Calculated properties

formula	space group	system	theory	remark	-d ln D/d(1/k<sub>BT</sub>) at 300 °C, D being the net-transport (not tracer) diffusivity of Os [eV]	log₁₀(D / cm² s⁻¹) for net Os transport at 100 °C (non-tracer)	log₁₀(D / cm² s⁻¹) for net Os transport at 300 °C (non-tracer)	log₁₀(D / cm² s⁻¹) for net Os transport at 400 °C (non-tracer)	pre-exponential factor of the net-transport (not tracer) diffusion coefficient of Os [cm²/s]	V<sub>a</sub> of D_Os (net-transport diffusivity, not tracer) [atomic volumes]
OsSi	Pm-3m	no deviation from stoichiometry	r2SCAN + transition-state theory with r2SCAN vibrations	this method missed its lab check on diffusion in compounds; a lower path may exist; uses lower magnetic states in which it wasn't relaxed	4.71	-64.3	-42.1	-36.0	0.2	1.40